{"compound": "tetragonal Al₂Au", "space_group": "I4/mcm", "system": "(110) biaxial strain, ε = +2.25%", "experimental value": "unstrained Al2Au (C1, Fm-3m): density = 7.5 g/cm³", "method": "PBEsol", "lattice constant a [Å]": 6.189, "lattice constant c [Å]": 5.462, "density [g/cm³]": 7.979, "mean distance to the nearest neighbour [Å]": 2.665, "shortest distance from Au to its first shell of neighbours [Å]": 2.691, "longest distance from Au to its first shell of neighbours [Å]": 2.748}
{"compound": "trigonal Co₃Ni₄Cu₃", "space_group": "P3m1", "system": "(0001) biaxial strain, ε = -1%", "method": "PBEsol", "lattice constant a [Å]": 2.442, "lattice constant c [Å]": 20.35, "density [g/cm³]": 9.512, "mean distance to the nearest neighbour [Å]": 2.430, "shortest distance from Co to its first shell of neighbours [Å]": 2.397, "longest distance from Co to its first shell of neighbours [Å]": 2.530}